When an m-Hf0.5Zr0.5O2 (100) slab in vacuum (P21/c, 7 cation layers) (Hf and Zr in alternate planes, bare) is calculated with HSE06 on r2SCAN+rVV10 geometries (remark: not checked against measurements; the k-mesh can miss a band edge), the electron affinity (from the bulk band edge, face with the higher vacuum level) is 3.21 eV and the electron affinity (from the bulk band edge, face with the lower vacuum level) is 2.96 eV.

When a slab model of the tetragonal ZrO2 (110) surface (P42/nmc, free-standing, 6 cation layers) (indexed on a 3.6 × 3.6 × 5.2 Å cell, with 1 × (O replaced by 2 F) on each face per 26 Å² cell) is calculated with r2SCAN+rVV10 (remark: not checked against measurements; it may have no barrier to the lower form; only metastable; the k-mesh can miss a band edge), the electron affinity (from the bulk band edge, face with the higher vacuum level) is 3.96 eV and the electron affinity (from the bulk band edge, face with the lower vacuum level) is 3.90 eV.